DFT results

formula	symmetry	system	method	result
tetragonal Sr<sub>2</sub>Mn<sub>3</sub>Sb<sub>2</sub>O<sub>2</sub>	I4/mmm, No. 139	spin-unpolarized	DFT (PBEsol)	calculated band gap 0.0 eV
orthorhombic Mg<sub>2</sub>AlSbN<sub>4</sub>	Pmn2<sub>1</sub>, No. 31	-	r2SCAN meta-GGA	hole mass (harmonic mean over directions) 1.431 m_e
tetragonal Ca<sub>2</sub>LuPt<sub>7</sub>P<sub>3</sub>	I-4m2, No. 119	-	SevenNet-l3i5 (machine-learned potential)	shear modulus (Hill average) 32.04 GPa; Young's modulus (Hill average) 89.48 GPa; elastic constant C11 178.3 GPa; elastic constant C12 116.3 GPa; elastic constant C13 126.6 GPa; elastic constant C33 206.4 GPa
tetragonal TaIr<sub>3</sub>Al<sub>2</sub>	P4/mmm, No. 123	-	WC	density of states within about 0.2 eV of the Fermi level 0.272 states/eV per atom